DFT results

DFT-r2SCAN run on Sr₂TiReO₆ in Fm3̄m, #225 finished: volume = 12.2 Å³ per atom
DFT-r2SCAN run on W₂MoN₅ in C2/m, #12 finished: volume = 11.5 Å³ per atom
DFT-HSE06 run on SrMgMo₂N₄ in P3̄m1, #164 finished: calculated band gap = 0.64 eV
DFT-PBEsol run on Y₇Co₅Ni₁₂ in P3̄m1, #164 finished: volume = 14.2 Å³ per atom
DFT-HSE06 run on cadmium germanium nitride (CdGeN₂) in P4₁2₁2, #92 finished: calculated least direct gap = 2.17 eV
DFT-r2SCAN run on RbAgSnBi₂ in Pmc2₁, #26 finished: volume = 34.3 Å³ per atom
r2SCAN+rVV10 run on ScMo₂Co₃Ge₃ in Imm2, #44, (130)-oriented surface, NSP calculation finished: surface energy = 2.74 J/m²
r2SCAN+rVV10 run on Ge₂TaSe₄ in P6₃/mmc, #194 finished: magnetic moment = 0.00 μB per atom
DFT-r2SCAN run on Cs₂ZnSn in I4₁/amd, #141 finished: magnetic moment = 0.00 μB per atom
DFT-r2SCAN run on Mo₂Mn₃Ge in P6₃/mmc, #194 finished: largest atomic moment = 2.61 μB, magnetisation = 0.00 T, size of the spin polarisation at Fermi level = 0.00 %, lead of parallel spins over the best other order = -79 meV per magnetic atom
DFT-r2SCAN run on La2YCuO5 in P21/m finished: volume = 16.1 Å³ per atom
r2SCAN+U+rVV10 run on BiCoGeO₅ in P2₁/c, #14 finished: calculated band gap = 1.89 eV